DFT results

PBEsol on HSE06 geometries gives the C-Sb pair (C_i–Sb_Si) in diamond cubic elemental silicon (#227) (charge +2, spin 1/2, about Cs symmetry, nucleus: Sb with 4 Si at 2.57 to 2.68 Å, part of the defect, 3.86 Å from the atom with the most spin) (remark: another electronic state than HSE06's) a CQ(¹²¹Sb) of -42.0 MHz and an integrated spin magnetization in the atom's Voronoi volume of 0.001 electrons.